DFT results

Formula	Space group	System	Theory	Remark	Result
HfNi₂Si₂ (hafnium nickel silicide)	#139	-	rev-vdW-DF2+SOC	-	electronic density of states near the Fermi level (within about 0.2 eV) 0.522 states/eV per atom
SnCd₃SeTe₃	#160	-	r2SCAN	-	electronic density of states near the Fermi level (within about 0.2 eV) 0.144 states/eV per atom
Cu₃Ni intermetallic	#194	-	HSE06	-	electronic density of states near the Fermi level (within about 0.2 eV) 0.293 states/eV per atom
Pt₇Zn intermetallic	#225	-	rev-vdW-DF2	doubtful	electronic density of states near the Fermi level (within about 0.2 eV) 1.070 states/eV per atom
Ba₂Au₃Pb intermetallic	#25	with the lattice vectors of Ba₂Au₃Ge	BLYP	-	electronic density of states near the Fermi level (within about 0.2 eV) 0.569 states/eV per atom
B2 VRu	#221	under biaxial strain of +1.5% in the (110) plane	rev-vdW-DF2	-	electronic density of states near the Fermi level (within about 0.2 eV) 1.744 states/eV per atom; avg. Fermi velocity v_F 2.846 10⁵ m/s; strain energy 6.878 meV atom⁻¹; average in-plane stress (tensile positive) 5.353 GPa
Ga₃AsSb₂	#156	at 6 gigapascals	LDA	-	electronic density of states near the Fermi level (within about 0.2 eV) 0.025 states/eV per atom
La₂PtPb₃ intermetallic	#44	-	PBEsol	-	electronic density of states near the Fermi level (within about 0.2 eV) 0.595 states/eV per atom